First-principles data

According to rev-vdW-DF2, the band of the torsion of OH bonded to Si (one mode per cell) at the reacting site after the step O-H* + Hf(MeCp)2Me(OMe) → O-Hf(MeCp)Me(OMe)* + MeCpH on (101)-oriented alpha-cristobalite SiO2 with 4.9 Q3 Si-OH surface sites per nm² (1.6 nm² per periodic cell) (remark: such values missed their lab check in r2SCAN+rVV10; the product may have lower forms) has a harmonic normal-mode frequency of 795 1/cm.